Within transition-state theory on r2SCAN+rVV10, the reaction Ru(tmm)(CO)3 → Ru(tmm)(CO)2* + CO (Ru(tmm)(CO)3 = tricarbonyl(trimethylenemethane)ruthenium) at a full inhibitor layer of (dimethylamino)trimethylsilane (bound by SiMe3(NMe2) → SiC3H9* + C2H6N*; 0.8 per nm²) on bare amorphous HfO2 (1.19 nm² cell, gas at 10 Pa) (remark: not checked against measurements; one patch of a glass that a learned potential made; with estimated vibrations) is found to have an Arrhenius activation energy for reaction from the adsorbed state (250 °C) of 1.68 eV, a log₁₀ of the Arrhenius prefactor for the surface reaction starting from the adsorbed state, in s⁻¹, at 250 °C of 13.1, a log10 of the forward rate constant from the adsorbed state (s⁻¹) at 250 °C of -3.1, a common logarithm of the rate coefficient for the reverse process (per second) at 250 °C of 7.7, an Arrhenius activation energy for product desorption into the gas phase at 250 °C of 0.23 eV and a log10 of the pre-exponential factor for product desorption in s⁻¹ at 250 °C of 15.0.
The reaction Ru(EtCp)2 → RuC14H17* + H* (Ru(EtCp)2 = bis(ethylcyclopentadienyl)ruthenium) at a full inhibitor layer of aniline (bound by aniline → C6H6N* + H*; 1.4 per nm²) on amorphous SiO$_2$ after drying, with exposed, strained Si and a free OH coverage of 1.4 per nm² (1.45 nm² cell, gas at 10 Pa) was studied in transition-state theory on rev-vdW-DF2//r2SCAN+rVV10 (remark: not checked against measurements; one patch of a glass that a learned potential made; the slab has a lower form; with estimated vibrations), where its Arrhenius activation energy for reaction from the adsorbed state (250 °C) equals 2.21 eV, its log10 of the forward rate constant from the adsorbed state (s⁻¹) at 250 °C equals -10.2, its common logarithm of the rate coefficient for the reverse process (per second) at 250 °C equals 4.2 and its log10 of the forward rate per site in s⁻¹ at 250 °C, ignoring the reverse reaction equals -17.2.
The reaction RuCpEt(CO)2 → Ru(C5H5)Et(CO)* + CO* (RuCpEt(CO)2 = dicarbonyl(cyclopentadienyl)(ethyl)ruthenium) at a full inhibitor layer of butanethiol (bound by BuSH → C4H9S* + ½ H2; 6.1 per nm²) on clean copper (111) surface (1.48 nm² cell, gas at 10 Pa) was studied in transition-state theory on rev-vdW-DF2//r2SCAN+rVV10 (remark: not checked against measurements; a surface atom is drawn up, over an unknown barrier; from a constrained structure, not a true saddle; its electronic state is in doubt; with estimated vibrations), where its Arrhenius activation energy for reaction from the adsorbed state (250 °C) equals 3.73 eV, its log10 of the forward rate constant from the adsorbed state (s⁻¹) at 250 °C equals -23.7 and its log10 of the fraction of impinging molecules that react at 250 °C equals -39.3.
Within transition-state theory on optB88-vdW//r2SCAN+rVV10, the reaction Ru(EtCp)2 → C14H17Ru* + H* (by C-H scission; Ru(EtCp)2 = bis(ethylcyclopentadienyl)ruthenium) at a full inhibitor layer of p-toluidine (bound by toluidine → C7H8N* + ½ H2; 1.9 per nm²), less one molecule per cell, on bare Ru(0001) (1.57 nm² cell, gas at 10 Pa) (remark: not checked against measurements; a higher saddle may lie on the way; with estimated vibrations) is found to have an Arrhenius activation energy for reaction from the adsorbed state (250 °C) of 1.14 eV, a log10 of the forward rate constant from the adsorbed state (s⁻¹) at 250 °C of 2.1, a common logarithm of the rate coefficient for the reverse process (per second) at 250 °C of 5.3 and a log10 of the fraction of impinging molecules that react at 250 °C of 0.0.
Within transition-state theory on rev-vdW-DF2//r2SCAN+rVV10, the reaction Ru(tmm)(CO)3 → Ru(tmm)(CO)2* + CO* (Ru(tmm)(CO)3 = tricarbonyl(trimethylenemethane)ruthenium) at a full inhibitor layer of diethyl disulfide (bound by Et2S2 → 2 C2H5S*; 2.8 per nm²) on bare TiN(100) (1.78 nm² cell, gas at 10 Pa) (remark: not checked against measurements; its electronic state is in doubt; with estimated vibrations) is found to have an Arrhenius activation energy for reaction from the adsorbed state (250 °C) of 2.43 eV, a log10 of the forward rate constant from the adsorbed state (s⁻¹) at 250 °C of -12.1 and a log10 of the forward rate per site in s⁻¹ at 250 °C, ignoring the reverse reaction of -22.7.
Within transition-state theory on optB88-vdW//r2SCAN+rVV10, the reaction Hf(MeCp)2Me2 → C14H19Hf* + H* (by C-H scission; Hf(MeCp)2Me2 = dimethylbis(methylcyclopentadienyl)hafnium) at a full inhibitor layer of bis(dimethylamino)dimethylsilane (bound by SiMe2(NMe2)2 → SiC4H12N* + C2H6N*; 1.3 per nm²) on clean tungsten (110) surface (1.48 nm² cell, gas at 10 Pa) (remark: not checked against measurements; the inhibitors move aside, over an unknown barrier; with estimated vibrations) is found to have an Arrhenius activation energy for reaction from the adsorbed state (250 °C) of 1.28 eV, a log10 of the forward rate constant from the adsorbed state (s⁻¹) at 250 °C of -1.0, a common logarithm of the rate coefficient for the reverse process (per second) at 250 °C of 6.6 and a log10 of the fraction of impinging molecules that react at 250 °C of -12.4.
Within transition-state theory on r2SCAN+rVV10, the reaction MoOF3* + H2 → MoHOF2* + HF on wurtzite CoO(0001) with 5.7 bridging OH per nm² (a model of cobalt's native oxide), carrying the product of MoOF4 → MoOF3* + F* (1.40 nm² cell, gas at 10 Pa) (remark: not checked against measurements; a lower path may exist; a spin crossing wasn't calculated; the precursor's own reaction is doubtful; the products lie above the transition state; the saddle covers only part of the step) is found to have an Arrhenius activation energy for reaction from the adsorbed state (250 °C) of 0.91 eV, a log₁₀ of the Arrhenius prefactor for the surface reaction starting from the adsorbed state, in s⁻¹, at 250 °C of 11.8, a log10 of the forward rate constant from the adsorbed state (s⁻¹) at 250 °C of 3.1 and a log10 of the fraction of impinging molecules that react at 250 °C of -15.3.
The reaction Ru(PhEt)(Et-chd) → Ru(PhEt)* + Et-chd (Ru(PhEt)(Et-chd) = (1-ethyl-1,4-cyclohexadiene)(ethylbenzene)ruthenium) on amorphous Si$_3$N$_4$ slab terminated by F (4.3 per nm²) and NH (4.3 per nm²) (1.16 nm² cell, gas at 10 Pa) was studied in transition-state theory on r2SCAN+rVV10 (remark: this method missed its lab check on sticking probabilities; a higher saddle may lie on the way; a lower path may exist; an approximate top, which may be no true saddle; crowded by its periodic images; its edge-sharing tetrahedra may be unusually reactive; one patch of a glass that a learned potential made; the slab has a lower form), where its Arrhenius activation energy for reaction from the adsorbed state (250 °C) equals 2.07 eV, its log₁₀ of the Arrhenius prefactor for the surface reaction starting from the adsorbed state, in s⁻¹, at 250 °C equals 13.8 and its log10 of the forward rate constant from the adsorbed state (s⁻¹) at 250 °C equals -6.1.
Within transition-state theory on HSE06-D3(BJ)//r2SCAN+rVV10, the reaction O-H* + GaCl3 → O-GaCl2* + HCl at a full inhibitor layer of aniline (bound by aniline + OH* → C6H6N* + H2O; 4.5 per nm²) on amorphous Al$_2$O$_3$ with 7.2 OH per 100 Å² of surface (1.11 nm² cell, gas at 10 Pa) (remark: not checked against measurements; from a constrained structure, not a true saddle; one patch of a glass that a learned potential made; the slab has a lower form; the top may be a constrained point on the way into the layer; with estimated vibrations) is found to have an Arrhenius activation energy for reaction from the adsorbed state (250 °C) of 1.56 eV, a log10 of the forward rate constant from the adsorbed state (s⁻¹) at 250 °C of -1.9, a common logarithm of the rate coefficient for the reverse process (per second) at 250 °C of 1.1 and a log10 of the fraction of impinging molecules that react at 250 °C of -15.6.